Calculated properties

compound, symmetry, system, functional, remark, surface energy [J/m²]
(110)-oriented TiPt₂ surface, #71, -, r²SCAN, -, 1.74
Sc7HfV7O28(CO4), Fmm2, (101) surface, r²SCAN, -, 0.85
(001)-oriented TiPdAg₂ surface, #10, -, r²SCAN, -, 0.86
(211)-oriented BeSiAs₂ surface, #115, -, r²SCAN, -, 1.11
(021)-oriented Zr₂Fe₂GeSi surface, #31, -, r²SCAN, -, 2.36
(110)-oriented ordered In₀.₅Al₀.₅Te surface, #140, -, r2SCAN+rVV10, -, 0.27
(0001)-oriented GdGa₂ surface, #191, -, r²SCAN, -, 1.54
(411)-oriented Ca₃Y₃Al₂ surface, #229, -, r²SCAN, -, 0.87
(103)-oriented MgBeSe₂ surface, #122, -, r²SCAN, -, 0.66
(010)-oriented Pb₂InTe₂Br surface, #63, -, r2SCAN+rVV10, -, 0.22
La4Ni3O10, Cmce, (131) surface, r²SCAN, -, 1.32
(11̄0)-oriented BePtBr₆ surface, #2, -, r²SCAN, -, 0.04
(101)-oriented MnP-type tungsten phosphide surface, -, -, r²SCAN, -, 1.53
(101̄1)-oriented Ru₃IrGaGe₃ surface, #146, -, r²SCAN, -, 1.71
(202̄3)-oriented Li₇CaBi surface, #156, -, r2SCAN+rVV10, -, 0.53
CdIr2Se4, Fd-3m, (100) surface, r²SCAN, -, 0.88
(031)-oriented trinickel boride surface, #62, NSP calculation, r²SCAN, -, 2.50
(100)-oriented Sr₃SnO₅ surface, #74, -, r²SCAN, -, 0.89
(0001)-oriented SrPtSb surface, #187, -, r²SCAN, -, 0.93
NbNi6Al, Pm-3m, "(211) surface, no spin", r²SCAN, -, 2.65
(21̄1̄3)-oriented BiSc₂SbO₆ surface, #146, -, r²SCAN, -, 0.98
TaMoN2, P3m1, (10-11) surface, r²SCAN, -, 2.72
(101̄1)-oriented HfRuIrIn surface, #186, -, r²SCAN, -, 1.70
NaNi2ScO6, C2/m, "(001) surface, no spin", r2SCAN+U+rVV10, may be polar, 0.95